Computed values

crystal	system	theory	remark	result
carbon at the Σ3 (110) twist boundary in body-centered cubic tungsten	one solute atom per 0.85 nm²	r2SCAN meta-GGA	only its sign was checked against measurements	effect of solute on work of separation, per solute atom, Rice-Wang (positive = cohesion-enhancing, negative = embrittling), without solute rearrangement to other surface sites -0.76 eV; solute-induced change in work of separation, without solute migration to a more stable surface site -0.14 J/m2
As_Si at the coincidence-site-lattice interface between Si-terminated NiSi₂(111) and Ti-terminated TiN(111)	one solute atom per 0.88 nm², matched at 7:12 surface cells, rotated by 10.9°, TiN strained by -2.8% and -2.8%	r2SCAN meta-GGA	this method missed its lab check; an idealized interface, with no sites tried inside the TiN; the conductor would break within itself first	ΔW_sep per solute atom (Rice-Wang), solute on the NiSi₂ fracture surface, negative for embrittlement -0.47 eV; change in ideal work of separation per unit area on solute segregation, solute remaining on the NiSi₂ surface -0.09 J/m2
interstitial boron at the coincidence interface joining the (110) face of tetragonal MoSi₂ to the nitrogen-terminated (0001) face of TaN in the WC structure	one solute atom per 0.71 nm², matched at 4:9 surface cells, rotated by 0.1°, TaN strained by 2.8% and 2.5%	DFT (PBEsol)	the same calculation in r2SCAN missed its lab check; an idealized interface, with no sites tried inside the TaN; the fracture surfaces are metastable	ΔW_sep per solute atom (Rice-Wang), solute on the TaN fracture surface, negative for embrittlement -0.42 eV
B at the Ir(111)/TaN(0001) coincidence interface with N-terminated WC-type TaN	one solute atom per 1.02 nm², matched at 16:13 surface cells, rotated by 13.9°, TaN strained by 2.7% and 2.7%	DFT (PBEsol)	the same calculation in r2SCAN missed its lab check; an idealized interface, with no sites tried inside the TaN; the fracture surfaces are metastable	ΔW_sep per solute atom (Rice-Wang), solute on the TaN fracture surface, negative for embrittlement -0.59 eV
Au at the Σ19 (116)[11̄0] symmetric tilt grain boundary in bcc Mo	one solute atom per 0.61 nm²	r2SCAN meta-GGA	only its sign was checked against measurements	effect of solute on work of separation, per solute atom, Rice-Wang (positive = cohesion-enhancing, negative = embrittling), without solute rearrangement to other surface sites -0.70 eV; solute-induced change in work of separation, without solute migration to a more stable surface site -0.18 J/m2
Mn substituting for Si at the (101) twin boundary in MnP-type NiSi	one solute atom per 1.01 nm²	RPBE	not checked against measurements; the fracture surfaces are metastable	Rice-Wang change in work of separation per solute atom, solute at its most stable site on either fracture surface (negative if embrittling) 0.12 eV
N at the coincidence interface of Cu(111) with N-terminated wurtzite AlN(000-1)	one solute atom per 0.72 nm², matched at 13:9 surface cells, rotated by 13.9°, AlN strained by -2.2% and -2.2%	DFT (PBEsol)	the same calculation in r2SCAN missed its lab check; an idealized interface, with no sites tried inside the AlN; the cell's two interfaces act on each other across the thin layer; the fracture surfaces are metastable; the conductor would break within itself first	solute-induced change in the work of separation per solute atom in the Rice-Wang model, solute on the Cu side after fracture (negative = embrittling) -0.42 eV
Si-site As substitution at the coincidence interface joining tetragonal MoSi₂(110) to N-terminated wurtzite AlN(0001̄)	one solute atom per 0.71 nm², matched at 4:9 surface cells, rotated by 0.1°, AlN strained by -2.8% and -3.1%	RPBE	the same calculation in r2SCAN missed its lab check; an idealized interface, with no sites tried inside the AlN; the conductor would break within itself first; the fracture surfaces are metastable; includes a transfer of charge that parted faces wouldn't have	ΔW_sep per solute atom (Rice-Wang), solute on the AlN fracture surface, negative for embrittlement -3.12 eV
Si-site B at the commensurate tetragonal MoSi₂(110)/TiN(111) heterointerface, N-terminated on the TiN side	one solute atom per 0.71 nm², matched at 4:9 surface cells, rotated by 0.1°, TiN strained by 0.9% and 0.6%	RPBE	the same calculation in r2SCAN missed its lab check; an idealized interface, with no sites tried inside the TiN; the fracture surfaces are metastable	ΔW_sep per solute atom (Rice-Wang), solute on the MoSi₂ fracture surface, negative for embrittlement 0.08 eV
Zn solute atom at the Σ3 (112) symmetric tilt grain boundary about [11̄0] in fcc Rh	one solute atom per 0.71 nm²	DFT (PBEsol)	only its sign in r2SCAN was checked against measurements	effect of solute on work of separation, per solute atom, Rice-Wang (positive = cohesion-enhancing, negative = embrittling), without solute rearrangement to other surface sites -0.49 eV
Co on the Ru site at the coincidence interface between RuAl(110) and O-terminated α-quartz SiO₂(0001)	one solute atom per 1.26 nm², matched at 10:6 surface cells, rotated by 0°, SiO2 strained by 1.1% and -1%	RPBE	the same calculation in r2SCAN missed its lab check; an idealized interface, with no sites tried inside the SiO2; the partner has distorted; the host has moments that may be an artifact; the interface was relaxed in a higher electronic state; the conductor would break within itself first; the fracture surfaces are metastable; the bare oxygen-rich face may have a lower form	ΔW_sep per solute atom (Rice-Wang), solute on the RuAl fracture surface, negative for embrittlement 0.71 eV
hcp-Ru STGB (112̄4)[11̄00] with In solute	one solute atom per 0.65 nm²	RPBE	only its sign in r2SCAN was checked against measurements	Rice-Wang change in work of separation per solute atom, solute at its most stable site on either fracture surface (negative if embrittling) -1.77 eV
Cr at the Rh(111)/β-Si₃N₄(0001) coincidence interface	one solute atom per 1.56 nm², matched at 25:3 surface cells, rotated by 30°, Si3N4 strained by 2% and 2%	r2SCAN meta-GGA	this method missed its lab check; an idealized interface, with no sites tried inside the Si3N4; the host has moments that may be an artifact; the fracture surfaces are metastable	solute-induced change in the work of separation per solute atom in the Rice-Wang model, solute on the Rh side after fracture (negative = embrittling) 0.09 eV; change in the Griffith work of interfacial separation due to the solute (solute on the Rh fracture surface) 0.01 J/m2
C at the coincidence interface of Cu(111) with two sheets of 2H-MoS2	one solute atom per 1.04 nm², matched at 19:12 surface cells, rotated by 6.6°, MoS2 strained by -0.2% and -0.2%	rev-vdW-DF2	the same calculation in r2SCAN missed its lab check; an idealized interface, with no sites tried inside the MoS2; includes a transfer of charge that parted faces wouldn't have	ΔW_sep per solute atom (Rice-Wang), solute on the MoS₂ fracture surface, negative for embrittlement 3.13 eV
Cu-doped Ir(111)/bilayer graphene coincidence interface	one solute atom per 0.83 nm², matched at 13:16 surface cells, rotated by 13.9°, graphene strained by -0.5% and -0.5%	rev-vdW-DF2	the same calculation in r2SCAN missed its lab check; an idealized interface, with no sites tried inside the graphene	Rice-Wang work-of-separation change ΔW_sep per segregated atom ending up on the exposed graphene (positive if strengthening) 3.03 eV
Hf at the Σ11 (113)[1-10] symmetric tilt grain boundary in fcc Cu	one solute atom per 0.85 nm²	RPBE	only its sign in r2SCAN was checked against measurements	Rice-Wang change in work of separation per solute atom, solute at its most stable site on either fracture surface (negative if embrittling) 0.21 eV